Simulation summary

With rev-vdW-DF2//r²SCAN+rVV10, we obtain for an inhibitor layer of 1,3-dimethylimidazol-2-ylidene (bound by IMe + H* → C5H9N2*) on methyl-functionalized amorphous SiO$_2$ (model of SiOCH) with 2.8 Si-CH$_3$/nm² and 1.4 OH/nm² (1.45 nm² supercell) (remark: r2SCAN+rVV10 missed its lab check on layers' densities and losses; one more molecule would fit; one patch of a glass that a learned potential made; the slab may have a lower form; this layer may not form) a differential reaction energy per molecule between coverages of 0 and 0.7 nm⁻² of -1.65 eV and a differential reaction energy per molecule between coverages of 0.7 and 1.4 nm⁻² of -0.83 eV.
Calculations on an inhibitor layer of hexafluoroacetylacetone (enol) (bound by Hhfac → C5HO2F6* + ½ H2) on clean Cu(111) (1.48 nm² supercell) with RPBE//r²SCAN+rVV10 (remark: r2SCAN+rVV10 missed its lab check on layers' densities and losses) yield a differential reaction energy per molecule between coverages of 0 and 0.7 nm⁻² of 1.11 eV, a differential reaction energy per molecule between coverages of 0.7 and 1.3 nm⁻² of 1.02 eV, a differential reaction energy per molecule between coverages of 1.3 and 2 nm⁻² of 0.89 eV, a differential reaction energy per molecule between coverages of 2 and 2.7 nm⁻² of 1.95 eV and a differential reaction energy per molecule between coverages of 2.7 and 3.4 nm⁻² of 4.23 eV.
Calculations on an inhibitor layer of phenol (bound by phenol + OH* → C6H5O* + H2O) on amorphous Al$_2$O$_3$ with 7.2 OH per 100 Å² of surface (1.11 nm² supercell) with r²SCAN+rVV10 (remark: this method missed its lab check on layers' densities and losses; one patch of a glass that a learned potential made; the slab has a lower form) yield a differential reaction energy per molecule between coverages of 0 and 0.9 nm⁻² of -0.56 eV, a differential reaction energy per molecule between coverages of 0.9 and 1.8 nm⁻² of -0.45 eV, a differential reaction energy per molecule between coverages of 1.8 and 2.7 nm⁻² of -0.29 eV, a differential reaction energy per molecule between coverages of 2.7 and 3.6 nm⁻² of -0.28 eV and a differential reaction energy per molecule between coverages of 3.6 and 4.5 nm⁻² of 0.41 eV.
Calculations on an ordered monolayer of the thiol C11H24OS (R-SH → RS* + ½ H2, R = 11-hydroxyundecyl) on bare TiN(100) with r²SCAN+rVV10 on rev-vdW-DF2 geometries (remark: not checked against measurements; a small difference, which magnifies errors) yield a reaction energy ΔE$_r$ per molecule inserted into the monolayer (from 3.20 to 3.74 molecules/nm², negative if downhill) of -2.4 eV and a reaction energy ΔE$_r$ per molecule inserted into the monolayer (from 3.74 to 4.48 molecules/nm², negative if downhill) of -2.4 eV.
With HSE06-D3(BJ)//r²SCAN+rVV10, we obtain for an inhibitor layer of pinacolborane (bound by HBpin + H* → BC6H12O2* + H2) on amorphous HfO$_2$ with 6.7 OH per 100 Å² of surface (1.19 nm² supercell) (remark: r2SCAN+rVV10 missed its lab check on layers' densities and losses; one patch of a glass that a learned potential made; sensitive to the site) a differential reaction energy per molecule between coverages of 0 and 0.8 nm⁻² of -1.87 eV, a differential reaction energy per molecule between coverages of 0.8 and 1.7 nm⁻² of -1.65 eV and a differential reaction energy per molecule between coverages of 1.7 and 2.5 nm⁻² of -1.50 eV.
Calculations on an inhibitor layer of butanethiol (bound by BuSH → C4H9S* + ½ H2) on molybdenum (110) surface with an ordered (2×1) oxygen adlayer in three-fold hollows at half-monolayer coverage (1.82 nm² supercell) with r²SCAN+rVV10 (remark: this method missed its lab check on layers' densities and losses) yield a differential reaction energy per molecule between coverages of 3.3 and 3.9 nm⁻² of -1.55 eV, a differential reaction energy per molecule between coverages of 3.9 and 4.4 nm⁻² of -0.99 eV, a differential reaction energy per molecule between coverages of 4.4 and 5 nm⁻² of -1.00 eV and a differential reaction energy per molecule between coverages of 5 and 5.5 nm⁻² of -0.42 eV.
With RPBE//r²SCAN+rVV10, we obtain for an inhibitor layer of acetone (bound by acetone → C3H5O* + ½ H2) on bare Ru(0001) (1.57 nm² cell) (remark: r2SCAN+rVV10 missed its lab check on layers' densities and losses) a differential reaction energy per molecule between coverages of 4.4 and 5.1 nm⁻² of 1.30 eV.